Calculated properties

[rev-vdW-DF2] Li2N2Zr (space group P-3m1): formation energy from the elements = -1.28 eV/atom
[r²SCAN] Ba2Pt (space group R-3m): formation energy from the elements = -0.72 eV/atom
[r²SCAN] PaPt3 (space group P6_3/mmc): formation energy from the elements = -1.10 eV/atom
[r²SCAN] Ba3Bi4KO12 (space group Pmm2): formation energy from the elements = -1.83 eV/atom
[r²SCAN] NaO2Ru (space group C2/m): formation energy from the elements = -1.31 eV/atom
[r²SCAN] AlSbTeZn (space group Pmm2): formation energy from the elements = -0.38 eV/atom
[r²SCAN] antiperovskite Mn3CuN (space group Pm-3m): formation energy from the elements = -0.32 eV/atom
[r²SCAN] ThAl3 (space group P63/mmc): formation energy from the elements = -0.43 eV/atom [measured: formation enthalpy -26.7 kcal/mol (298 K)]
[r²SCAN] B4Ca (space group Pnma): formation energy from the elements = -0.39 eV/atom
[r²SCAN] Co5Ir (space group C2/m): formation energy from the elements = 0.02 eV/atom
[r2SCAN+rVV10] CoSn4 (space group P4/nbm): formation energy from the elements = 0.05 eV/atom
[r²SCAN] B2CaLaPt8 (space group P6/mmm): formation energy from the elements = -0.85 eV/atom
[r2SCAN+rVV10] BiNPr2 (space group P4/nmm): formation energy from the elements = -1.39 eV/atom
[r²SCAN] S3SbSc (space group Pnma): formation energy from the elements = -1.25 eV/atom
[r²SCAN] Ca2Ga7Zn (space group P-4m2): formation energy from the elements = -0.43 eV/atom
[r2SCAN+rVV10] Cu5Ge3 (space group P6_3/mcm): formation energy from the elements = 0.21 eV/atom
[r2SCAN+U] SrCu(SeO3)2 (space group C2/c): formation energy from the elements = -1.52 eV/atom
[r²SCAN] Pr2S5Th (space group Pnma): formation energy from the elements = -2.38 eV/atom
[r²SCAN] Ge3Sr5 (space group I4/mcm): formation energy from the elements = -0.66 eV/atom
[r²SCAN] C6Ta5Ti (space group C2/m): formation energy from the elements = -0.77 eV/atom
[HSE06] InMg2N (space group P6_3/mmc): formation energy from the elements = -0.47 eV/atom
[r2SCAN0] scheelite F4LiY: formation energy from the elements = -4.16 eV/atom
[r2SCAN+U] Ni4O9V2 (space group P-3c1): formation energy from the elements = -1.74 eV/atom
[r²SCAN] Ca2LuO6Ru (space group P2_1/c): formation energy from the elements = -2.74 eV/atom
[r²SCAN] CuAl3Sb2Se2 (space group P-4m2): formation energy from the elements = -0.45 eV/atom
[r²SCAN] CGaHf2 (space group P6_3/mmc): formation energy from the elements = -0.85 eV/atom
[r²SCAN] Bi2Gd6Ru (space group P-62m): formation energy from the elements = -0.66 eV/atom
[r2SCAN+rVV10] In3Sb2Te (space group Immm): formation energy from the elements = -0.19 eV/atom
[r²SCAN] AsLa2Pt8 (space group Amm2): formation energy from the elements = -0.94 eV/atom
[r²SCAN] Sc4ZrN4 (space group I4/m): formation energy from the elements = -1.90 eV/atom
[r2SCAN+U] α-MnO3Sr (space group P6_3/mmc): formation energy from the elements = -2.55 eV/atom
[r2SCAN+rVV10] Sb2Te3 (space group Pnma): formation energy from the elements = -0.10 eV/atom [measured: Sb2Te3 (rhombohedral, R-3m): formation enthalpy -56.5 kJ/mol (298 K)]